DFT results

Crystal & Case & Functional & Remark & Adsorption energy per HF relative to the bare film (negative if favorable) [eV] \\
\hline
isolated slab with 6 metal-atom layers built from bulk P42/nmc HfO$_2$ in the (001) orientation & indexing cell 3.6 Å × 3.6 Å × 5.2 Å, HF uptake of 1 per 25 Å² per side & r2SCAN on r2SCAN+rVV10 geometries & not checked against measurements; the film left that phase as it relaxed, and what it became depends on the search; the bare film is only metastable & -2.788 \\